binary-encounter-Bethe (BEB) theory on G0W0 levels//ωB97X-D3(BJ) run on gaseous Be(OH)2, name: dihydroxoberyllium (remark: not checked against measurements) finished: total electron-impact ionization cross section at 200 eV = 4.77 Å², total electron-impact ionization cross section at 500 eV = 2.95 Å², total electron-impact ionization cross section at 1000 eV = 1.83 Å²